{"compound": "LaAt₃", "space_group": "No. 63", "method": "HSE06+D3(BJ)", "remark": "doubtful: it includes the strain energy of another functional's geometry", "formation energy per atom [eV atom⁻¹]": -1.80}
{"compound": "Ca₂SnSe₄", "space_group": "No. 55", "method": "hybrid DFT (HSE06)", "formation energy per atom [eV atom⁻¹]": -1.38}
{"compound": "MoFePtNi", "space_group": "No. 119", "method": "MACE-MPA-0 (machine-learned potential)", "formation energy per atom [eV atom⁻¹]": -0.15}
{"compound": "Fe9Se2S6", "space_group": "I4/mmm", "method": "SevenNet-l3i5 (machine-learned potential)", "formation energy per atom [eV atom⁻¹]": -0.33}
{"compound": "Sc₄GeTe₄", "space_group": "No. 12", "method": "DFT (r2SCAN)", "formation energy per atom [eV atom⁻¹]": -1.35}
{"compound": "BaSrTl₂I₆", "space_group": "No. 146", "method": "DFT (r2SCAN)", "formation energy per atom [eV atom⁻¹]": -1.63}
{"compound": "Ag₂ZnIn", "space_group": "No. 139", "method": "hybrid DFT (HSE06)", "remark": "doubtful: it includes the strain energy of another functional's geometry", "formation energy per atom [eV atom⁻¹]": -0.01}
{"compound": "stannite Cu₂HgSiTe₄", "method": "BEEF-vdW", "remark": "doubtful: it includes the strain energy of another functional's geometry", "formation energy per atom [eV atom⁻¹]": -0.05}
{"compound": "Ag₂HgSnS₃Te", "space_group": "No. 8", "method": "r2SCAN+D3(BJ)-ATM+SOC", "remark": "doubtful: it includes the strain energy of another functional's geometry", "formation energy per atom [eV atom⁻¹]": -0.29}
{"compound": "SnGe2SiSe8", "space_group": "P2", "method": "DFT (r2SCAN)", "formation energy per atom [eV atom⁻¹]": -0.38}
{"compound": "Cr₅Ir", "space_group": "No. 123", "method": "SevenNet-l3i5 (machine-learned potential)", "formation energy per atom [eV atom⁻¹]": -0.05}
{"compound": "zinc molybdate (ZnMoO₄)", "space_group": "No. 15", "system": "two-dimensional structure, layer count 1", "method": "vdW-DF2", "remark": "doubtful: it includes the strain energy of another functional's geometry", "formation energy per atom [eV atom⁻¹]": -2.02}
{"compound": "Ta5Nb4Ru", "space_group": "P4/mmm", "method": "hybrid DFT (HSE06)", "remark": "doubtful: it includes the strain energy of another functional's geometry", "formation energy per atom [eV atom⁻¹]": -0.15}
{"compound": "Y₄Hf₂As₅P", "space_group": "No. 8", "method": "MACE-MPA-0 (machine-learned potential)", "formation energy per atom [eV atom⁻¹]": -1.39}
{"compound": "Hg₃Mg₆SeS₅Te₃", "space_group": "No. 157", "method": "DFT (r2SCAN)", "formation energy per atom [eV atom⁻¹]": -1.02}
{"compound": "LuNiAl₂", "space_group": "No. 63", "method": "r2SCAN-L", "remark": "doubtful: it includes the strain energy of another functional's geometry", "formation energy per atom [eV atom⁻¹]": -0.67}
{"compound": "Zr3RuO", "space_group": "Cmcm", "method": "hybrid DFT (HSE06)", "remark": "doubtful: it includes the strain energy of another functional's geometry", "formation energy per atom [eV atom⁻¹]": -1.42}
{"compound": "V₂MoPd", "space_group": "No. 123", "method": "DFT (LDA)", "remark": "doubtful: it includes the strain energy of another functional's geometry", "formation energy per atom [eV atom⁻¹]": -0.10}
{"compound": "strontium dithionate (SrS₂O₆)", "space_group": "No. 146", "system": "two-dimensional structure, layer count 1", "method": "DFT-PBEsol", "remark": "doubtful: it includes the strain energy of another functional's geometry", "formation energy per atom [eV atom⁻¹]": -1.70}
{"compound": "SrGa₄O₇", "space_group": "No. 15", "method": "MACE-MPA-0+D3(BJ) (machine-learned potential)", "formation energy per atom [eV atom⁻¹]": -2.30}
{"compound": "CdMg4O5", "space_group": "I-4", "method": "DFT (r2SCAN)", "formation energy per atom [eV atom⁻¹]": -2.55}
{"compound": "SnPt₃S₂Se₆", "space_group": "No. 6", "method": "PET-OMat-S (machine-learned potential)", "remark": "doubtful: it includes the strain energy of another functional's geometry", "formation energy per atom [eV atom⁻¹]": -0.36}
{"compound": "ZrTi3Ge2", "space_group": "I4mm", "method": "r2SCAN+SOC", "remark": "doubtful: it includes the strain energy of another functional's geometry", "formation energy per atom [eV atom⁻¹]": -0.71}
{"compound": "TiNb", "space_group": "No. 221", "method": "MACE-MPA-0 (machine-learned potential)", "formation energy per atom [eV atom⁻¹]": 0.08}